DFT results

Within HSE06, the (11-20) face of CuPt-ordered In2SbAs (film 6.7 angstroms in thickness) is found to have an ionization energy of 5.07 eV.
The (1 1 0) face of tetragonal TlCsClBr (P4mm) (film 13.7 angstroms in thickness) was studied in PBEsol, where its calculated bandgap energy equals 3.26 eV.
Within MACE-MPA-0 (machine-learned potential), rhombohedral GaAlIn2O6 (R3) is found to have a VRH shear modulus G of 81.32 GPa, an isotropic Young's modulus in the Voigt–Reuss–Hill (VRH) scheme of 210.1 GPa, a max. Γ phonon freq. (computed cell) of 628.1 cm^-1, a polycrystalline Poisson's ratio ν (Hill average) of 0.291, an isotropic aggregate V_P of 6.582 km s⁻¹ and a polycrystalline shear wave velocity of 3.571 km s⁻¹.
Within r²SCAN, the (10-10) face of wurtzite InSb (P63mc) (film 15.9 angstroms in thickness) is found to have a calculated bandgap energy of 0.72 eV. Experimentally, bulk InSb (ZnS type, F-43m) has a band gap of 0.17 eV (298 K).
Within PBE, the (100) surface of FeNiSi2 (P21) (8.9 Å film) (remark: doubtful) is found to have a vacuum work function of 4.56 eV.
Within optB86b-vdW, Li2ZnSi3 (P3m1) (remark: doubtful: it includes the strain energy of another functional's geometry) is found to have a ΔE_f of -0.13 eV/atom.
The (0 0 1) face of orthorhombic Pt2Mo (Immm) (film 16.5 angstroms in thickness) was studied in MEAM (force field), where its surface energy γ equals 2.65 J m-2.
Within LDA+U, the (1 0 0) face of tetragonal TiZrSr2O6 (I4/m) (film 8.4 angstroms in thickness) is found to have an ionization energy of 6.10 eV.